Formula  Case  Theory  Remark  C_Q(⁹⁵Mo) [MHz]
germanium (Ge)  substitutional molybdenum dopant, at the measured lattice, charge 0, spin 1, about Td symmetry, nucleus: Mo with 4 Ge at 2.48 to 2.49 Å, part of the defect and with the most spin  r2SCAN on HSE06 geometries  not checked against measurements  0.00
bixbyite indium sesquioxide  molybdenum on the indium site neighboring aluminum on the indium site, charge +1, spin 1, on the In site with 6 O at a mean 2.18 Å and the In site with 6 O at a mean 2.19 Å, about C1 symmetry, nucleus: Mo with 6 O at 2.01 to 2.17 Å, part of the defect and with the most spin  DD-PBE0 on HSE06 geometries  not checked against measurements  7.67
gallium(III) nitride (GaN)  interstitial molybdenum, charge +2, spin 1, about Cs symmetry, nucleus: Mo with 6 N at 2.08 to 2.43 Å and 5 Ga at 2.31 to 2.69 Å, part of the defect and with the most spin  PBEsol on HSE06 geometries  not checked against measurements  3.50